Simulation summary

Within r²SCAN, Cu2LuLaO2S2 (P4mm) is found to have a volume of 15.7 Å³ per atom.
KAsF6 (R-3) (uniaxially strained by +3% along [0001], zero transverse strain) was studied in DD-PBE0, where its calculated smallest direct gap equals 12.44 eV.
Within DFT-LDA, Ga5InPSb5 (P3m1) (in the unit cell of InGa5PAs5) is found to have a density of states within about 0.4 eV of the Fermi level of 0.100 states/eV per atom.
Within r²SCAN+D3(BJ), SnGe5P6 (Cm) (external pressure of 3 GPa) is found to have a density of states within about 0.4 eV of the Fermi level of 0.073 states/eV per atom.